Calculated properties

According to HSE06, PuO2(SO4) (space group C2/m) has a calculated band gap of 3.5 eV.
According to r2SCAN+rVV10, BiRu2O6 (space group P-31m) has a modulus of elasticity in shear of 63 GPa and a Young's modulus of 167 GPa.
At the r²SCAN level, the (131) surface of TiV2N3 (space group C2/m) shows a workfunction of 3.1 eV.
At the r²SCAN level, Y4Rh3Pt9 (space group Pm-3n) shows a modulus of elasticity in shear of 80 GPa and a Young's modulus of 209 GPa.
At the r2SCAN+rVV10 level, HgZnTe2 (space group P-4m2) shows a mean atomic volume of 31 Å³ per atom.
According to r²SCAN, KPt2Ge (space group I4/mcm) has a mean atomic volume of 27 Å³ per atom.
According to HSE06+D3, V_S[0] in HfSnS3 (space group R-3) (S-rich) has a formation energy of 3.4 eV.
At the r²SCAN level, the (100) surface of MgNiTa4O12 (space group Cmmm) shows a surface formation energy of 1.1 J/m².
According to HSE06, chalcopyrite ZnSiAs2 (space group I-42d) has a ΔHf of -0.3 eV atom⁻¹. Experimentally, it has a formation enthalpy of -92.9 kJ/mol.
At the r2SCAN+rVV10 level, the (01-11) surface of Li2Rh3Sn (space group P-3m1) shows a surface formation energy of 1.8 J/m².
According to r²SCAN, ScHfFe4 (space group P63mc) has a total magnetic moment per atom of 1.2 Bohr magnetons per atom.
According to r²SCAN, Hf2CS2 (space group P-3m1) has a ΔHf of -1.4 eV atom⁻¹.
According to r²SCAN, Bi2NiGeO6 (space group R3) has a calculated band gap of 2.5 eV.
At the r2SCANh level, anti-La2O3-type Mg3Sb2 shows a total magnetic moment per atom of 0.0 Bohr magnetons per atom.
According to r2SCAN+U, Co2V2O7 (space group P21/c) has a ΔHf of -2.0 eV atom⁻¹.
At the r²SCAN level, KCo2Al9 (space group P6/mmm) shows a B0 of 81 GPa.
At the r2SCAN+U level, Na4Ni5Nb2O12 (space group P2) shows a ΔHf of -1.9 eV atom⁻¹.
At the r2SCAN+rVV10 level, V_Hg[0] in MgHgTe2 (space group R3m) shows a change in total supercell magnetisation on introducing a vacancy of 0.00 μB.
At the r2SCAN+U level, La2TiO5 (space group Pnma) shows a ΔHf of -3.7 eV atom⁻¹.
According to r²SCAN, PbSn2O6 (space group P42/mnm) has a density of 7.85 g/cm^3, an energy above the convex hull of competing phases of 9 meV atom⁻¹ and a cohesion energy of 4.49 eV atom⁻¹.
At the r²SCAN level, PbAs2O6 (space group P-31m) shows a mean atomic volume of 13 Å³ per atom.
According to PET-MAD, by classical dynamics, Ga33O47 (space group Pm) (temperature: 800) has a mean αL (300–800 K) from uMLIP molecular dynamics of 8.8 ×10⁻⁶ K⁻¹.
At the r²SCAN level, RuSbS (space group P21/c) shows a total magnetic moment per atom of 0.0 Bohr magnetons per atom.
At the a hydrogen-like model (on r2SCAN+rVV10's band mass) level, Li_Be in CuBe2GaTe4 (space group I-42m) (remark: a hydrogen-like estimate) shows a deepest defect level measured from the nearest band edge of 0.05 eV and a dopant acceptor level above the VBM of 0.05 eV.